Calculations on a Cd-on-Hf substitution in monoclinic hafnium oxide (spin-polarized, total moment 1 μB at charge state -1 and 0 μB at charge state -2) with r²SCAN (remark: one charge is never the lowest (negative U); this method missed its lab check) yield a double acceptor level (−/2−) above Ev of 0.49 eV and a double acceptor level (−/2−) below Ec of 4.10 eV. With DD-r²SCAN, we obtain for an interstitial Mo atom in 4H-silicon carbide (spin-polarized, total moment 3 μB at charge state +3 and 2 μB at charge state +2) (remark: the spin is unsure) a triple donor level (3+/2+) above Ev of 0.51 eV and a triple donor level (3+/2+) below Ec of 2.99 eV. With HSE06, we obtain for an interstitial N atom in monoclinic zirconia (space group P21/c) (ground-state configuration in each charge state) (remark: not checked against measurements) a transition level (+/−) above Ev of 2.55 eV, a pressure coefficient of the (+1/-1) charge transition level with respect to the valence band edge of 7 meV/GPa and a pressure derivative of the (+1/-1) level depth below the conduction-band minimum of -11 meV/GPa.